First-principles data

NaAlGe (space group P4/nmm) by r²SCAN+rVV10 => weighted surface energy of the Wulff shape 0.56 J m-2, dominant facet family's share of the equilibrium crystal shape (ECS) area 40 %, flatness of the equilibrium crystal shape 1.96, elongation of the equilibrium morphology 1, particle sphericity from the Wulff construction 0.87, 5 nm particle formation energy -0.155 eV atom⁻¹
MnTi3O8 (space group C2/m) by r²SCAN+U => weighted surface energy of the Wulff shape 0.61 J m-2, dominant facet family's share of the equilibrium crystal shape (ECS) area 38 %, flatness of the equilibrium crystal shape 1.05, elongation of the equilibrium morphology 2.17, particle sphericity from the Wulff construction 0.81, 5 nm particle formation energy -2.809 eV atom⁻¹
Ca3LaCu3O6Cl2 (space group I4mm) by r²SCAN+rVV10 => weighted surface energy of the Wulff shape 0.61 J m-2, dominant facet family's share of the equilibrium crystal shape (ECS) area 62 %, flatness of the equilibrium crystal shape 3.41, elongation of the equilibrium morphology 1, particle sphericity from the Wulff construction 0.73, 5 nm particle formation energy -2.231 eV atom⁻¹
Pd5AgSe (space group P4/mmm) by r2SCAN meta-GGA => weighted surface energy of the Wulff shape 1.09 J m-2, flatness of the equilibrium crystal shape 1.37, elongation of the equilibrium morphology 1, particle sphericity from the Wulff construction 0.93, 5 nm particle formation energy -0.002 eV atom⁻¹
K2Na2GaVN4 (space group P21/c) by r2SCAN meta-GGA (remark: with most of the surface rearranged) => weighted surface energy of the Wulff shape 0.74 J m-2, dominant facet family's share of the equilibrium crystal shape (ECS) area 40 %, flatness of the equilibrium crystal shape 1.14, elongation of the equilibrium morphology 1.49, particle sphericity from the Wulff construction 0.90, 5 nm particle formation energy -0.436 eV atom⁻¹
Cs2Hf8NiBe7HgTe8 (space group P1) by r²SCAN+rVV10 => weighted surface energy of the Wulff shape 0.64 J m-2, dominant facet family's share of the equilibrium crystal shape (ECS) area 54 %, flatness of the equilibrium crystal shape 3.06, elongation of the equilibrium morphology 1.02, particle sphericity from the Wulff construction 0.76, 5 nm particle formation energy -0.558 eV atom⁻¹
Sc4Zr5C6N2HF (space group R3m) by r2SCAN meta-GGA => weighted surface energy of the Wulff shape 0.64 J m-2, dominant facet family's share of the equilibrium crystal shape (ECS) area 70 %, flatness of the equilibrium crystal shape 5.79, elongation of the equilibrium morphology 1, particle sphericity from the Wulff construction 0.54, 5 nm particle formation energy -1.301 eV atom⁻¹
Ta (tantalum) (space group Pmma) by r2SCAN meta-GGA => weighted surface energy of the Wulff shape 2.64 J m-2, dominant facet family's share of the equilibrium crystal shape (ECS) area 25 %, flatness of the equilibrium crystal shape 1.04, elongation of the equilibrium morphology 1.02, particle sphericity from the Wulff construction 0.95, 5 nm particle formation energy 0.435 eV atom⁻¹; vs expt.: Ta (bcc, Im-3m): mean surface energy 2.9 J/m² (value for 0 K)
ThRu3 (space group Cmcm) by r2SCAN meta-GGA => weighted surface energy of the Wulff shape 1.47 J m-2, dominant facet family's share of the equilibrium crystal shape (ECS) area 41 %, flatness of the equilibrium crystal shape 1.83, elongation of the equilibrium morphology 1.04, particle sphericity from the Wulff construction 0.86, 5 nm particle formation energy 0.101 eV atom⁻¹
Laves phase CsBi2 (space group Fd-3m) by r²SCAN+rVV10 => weighted surface energy of the Wulff shape 0.31 J m-2, dominant facet family's share of the equilibrium crystal shape (ECS) area 66 %, flatness of the equilibrium crystal shape 1, elongation of the equilibrium morphology 1, particle sphericity from the Wulff construction 0.97, 5 nm particle formation energy -0.313 eV atom⁻¹
Th11O12Te10 (space group I4/mmm), face: (1 1 12) by r²SCAN+rVV10 => weighted surface energy of the Wulff shape 0.54 J m-2, dominant facet family's share of the equilibrium crystal shape (ECS) area 66 %, flatness of the equilibrium crystal shape 4.02, elongation of the equilibrium morphology 1, particle sphericity from the Wulff construction 0.68, 5 nm particle formation energy -2.920 eV atom⁻¹
Ti2PdSn (space group I4/mmm) by r2SCAN meta-GGA => weighted surface energy of the Wulff shape 1.51 J m-2, flatness of the equilibrium crystal shape 1, elongation of the equilibrium morphology 1.14, particle sphericity from the Wulff construction 0.92, 5 nm particle formation energy -0.310 eV atom⁻¹
BaNb3O6 (space group P6322) by r2SCAN meta-GGA (remark: with most of the surface rearranged) => weighted surface energy of the Wulff shape 1.15 J m-2, flatness of the equilibrium crystal shape 1.27, elongation of the equilibrium morphology 1, particle sphericity from the Wulff construction 0.92, 5 nm particle formation energy -2.720 eV atom⁻¹
NaAlSi (space group P4/nmm) by r²SCAN+rVV10 => weighted surface energy of the Wulff shape 0.58 J m-2, dominant facet family's share of the equilibrium crystal shape (ECS) area 41 %, flatness of the equilibrium crystal shape 2.03, elongation of the equilibrium morphology 1, particle sphericity from the Wulff construction 0.86, 5 nm particle formation energy -0.038 eV atom⁻¹
cubic spinel ZIS by r²SCAN+rVV10 => weighted surface energy of the Wulff shape 0.67 J m-2, flatness of the equilibrium crystal shape 1, elongation of the equilibrium morphology 1, particle sphericity from the Wulff construction 0.98, 5 nm particle formation energy -0.729 eV atom⁻¹
Na2BaCu4O8 (space group Immm) by r2SCAN meta-GGA => weighted surface energy of the Wulff shape 0.44 J m-2, dominant facet family's share of the equilibrium crystal shape (ECS) area 68 %, flatness of the equilibrium crystal shape 1.78, elongation of the equilibrium morphology 1.85, particle sphericity from the Wulff construction 0.77, 5 nm particle formation energy -1.203 eV atom⁻¹